Simulation summary

Q: What does DFT-PBEsol give for the BaSrPBr(11-20) surface in R3m, #160 (d<sub>slab</sub> = 6.8 Å)?
A: The surface energy γ is 0.69 J/m².

Q: What does DFT-r2SCAN give for the (010) surface of CoNiGe2 in Pmn21 (10.6 Å film)?
A: The surface energy γ is 2.39 J/m².

Task: estimate the MACE-MPA-0 (machine-learned potential) result for the (100) surface of La2Ni2Zn in Immm (4.3 Å film).
Answer: surface energy γ 0.84 J/m²

Task: estimate the MACE-MPA-0 (machine-learned potential) result for the (110) surface of La5SiTe4 in I4/m (14.2 Å film).
Answer: surface energy γ 0.51 J/m²

Q: What does EAM (force field) give for the CoNi(001) surface in Pnma, #62 (d<sub>slab</sub> = 9.9 Å)?
A: The surface energy γ is 2.16 J/m².

Task: estimate the DFT-r2SCAN result for the (100) surface of TaSn2 in Fddd (5.6 Å film).
Answer: surface energy γ 1.06 J/m²

Task: estimate the DFT-HSE06 result for the Ca<sub>5</sub>As<sub>4</sub>P<sub>4</sub>(010) surface in C2/m, #12 (d<sub>slab</sub> = 6.0 Å).
Answer: surface energy γ 0.62 J/m²

Task: estimate the optPBE-vdW result for the Cs<sub>2</sub>KIrF<sub>6</sub>(110) surface in Fm-3m, #225 (d<sub>slab</sub> = 9.6 Å) (remark: doubtful: it includes the strain energy of another functional's geometry).
Answer: surface energy γ 0.52 J/m²

Task: estimate the HISS result for the (110) surface of MgZr2Ti in P4/mmm (6.4 Å film) (remark: doubtful: it includes the strain energy of another functional's geometry).
Answer: surface energy γ 1.70 J/m²

Q: What does MS-PBEl give for the (110) surface of Hf3Cu in P4/mmm (8.8 Å film) (remark: doubtful: it includes the strain energy of another functional's geometry)?
A: The surface energy γ is 1.84 J/m².

Task: estimate the EAM (force field) result for the TiTa<sub>8</sub>(100) surface in I4/mmm, #139 (d<sub>slab</sub> = 9.8 Å).
Answer: surface energy γ 2.47 J/m²

Task: estimate the DFT (LDA) result for the Y<sub>4</sub>SiAs<sub>2</sub>Se(100) surface in I-4m2, #119 (d<sub>slab</sub> = 11.5 Å) (remark: doubtful: it includes the strain energy of another functional's geometry).
Answer: surface energy γ 0.92 J/m²

Q: What does SG4 give for the Zr<sub>2</sub>V<sub>3</sub>Ru(10-10) surface in P6<sub>3</sub>/mmc, #194 (d<sub>slab</sub> = 4.5 Å) (remark: doubtful: it includes the strain energy of another functional's geometry)?
A: The surface energy γ is 2.53 J/m².

Task: estimate the DFT-r2SCAN result for the SrPd<sub>2</sub>Al(10-10) surface in R-3m, #166 (d<sub>slab</sub> = 10.0 Å).
Answer: surface energy γ 1.22 J/m²

Q: What does DFT (LDA) give for the (11-20) surface of SrAuAg2 in R3m (4.7 Å film)?
A: The surface energy γ is 1.14 J/m².

Task: estimate the HSE12s+SOC result for the (100) surface of Ti2Mo3Si4 in P21/c (12.3 Å film) (remark: doubtful: it includes the strain energy of another functional's geometry).
Answer: surface energy γ 2.01 J/m²

Q: What does r2SCAN+SOC give for the (110) surface of Zr2VN2 in C2/m (4.1 Å film) (remark: doubtful: it includes the strain energy of another functional's geometry)?
A: The surface energy γ is 2.52 J/m².

Task: estimate the BEEF-vdW result for the Cd<sub>3</sub>Hg<sub>2</sub>SeTe<sub>4</sub>(11-20) surface in R3m, #160 (d<sub>slab</sub> = 6.8 Å) (remark: doubtful: it includes the strain energy of another functional's geometry).
Answer: surface energy γ 0.22 J/m²

Q: What does PET-OMat-S (machine-learned potential) give for the TaFe<sub>4</sub>Al<sub>3</sub>(110) surface in P4/mmm, #123 (d<sub>slab</sub> = 10.3 Å)?
A: The surface energy γ is 2.04 J/m².

Q: What does DFT-HSE06 give for the Pd<sub>2</sub>Au<sub>2</sub>AgCu<sub>2</sub>(001) surface in C2/m, #12 (d<sub>slab</sub> = 5.9 Å) (remark: doubtful: it includes the strain energy of another functional's geometry)?
A: The surface energy γ is 1.25 J/m².

Q: What does DFT-PBEsol give for the V<sub>4</sub>W<sub>3</sub>Mn(110) surface in P4/mmm, #123 (d<sub>slab</sub> = 10.6 Å)?
A: The surface energy γ is 3.19 J/m².

Q: What does SevenNet-l3i5 (machine-learned potential) give for the (100) surface of V2Pd3 in Cmcm (13.5 Å film)?
A: The surface energy γ is 1.38 J/m².

Q: What does r2SCAN+rVV10 give for the (100) surface of NaAg2Cl3 in I4/mmm (7.8 Å film)?
A: The surface energy γ is 0.49 J/m².

Task: estimate the HISS result for the (100) surface of Sr2CaZn9 in C2/m (13.5 Å film) (remark: doubtful: it includes the strain energy of another functional's geometry).
Answer: surface energy γ 0.63 J/m²

Task: estimate the DFT-PBEsol result for the TaPt<sub>4</sub>(101) surface in I4/m, #87 (d<sub>slab</sub> = 13.3 Å).
Answer: surface energy γ 2.53 J/m²

Task: estimate the DFT-HSE06 result for the TaNbSn(100) surface in I4mm, #107 (d<sub>slab</sub> = 3.5 Å) (remark: doubtful: it includes the strain energy of another functional's geometry).
Answer: surface energy γ 2.15 J/m²

Q: What does PET-MAD-S 1.6 (machine-learned potential) give for the (11-20) surface of Y4C2Te in R-3m (7.4 Å film)?
A: The surface energy γ is 1.05 J/m².

Task: estimate the WC result for the Zr<sub>2</sub>ZnIn(110) surface in Pmmm, #47 (d<sub>slab</sub> = 5.0 Å).
Answer: surface energy γ 1.71 J/m²

Task: estimate the DFT-HSE06 result for the In<sub>4</sub>GaAs<sub>4</sub>Sb(100) surface in I-4m2, #119 (d<sub>slab</sub> = 6.5 Å) (remark: doubtful: it includes the strain energy of another functional's geometry).
Answer: surface energy γ 0.54 J/m²

Q: What does SevenNet-0 (machine-learned potential) give for the Sc<sub>2</sub>InSe(11-20) surface in R-3m, #166 (d<sub>slab</sub> = 3.6 Å)?
A: The surface energy γ is 0.96 J/m².

Q: What does DFT-r2SCAN give for the full-Heusler MgPd<sub>2</sub>Sb(110) surface (d<sub>slab</sub> = 6.8 Å)?
A: The surface energy γ is 0.82 J/m².

Q: What does PET-MAD-S 1.6 (machine-learned potential) give for the CaHf<sub>4</sub>Zn<sub>5</sub>(110) surface in P4/mmm, #123 (d<sub>slab</sub> = 9.4 Å)?
A: The surface energy γ is 1.55 J/m².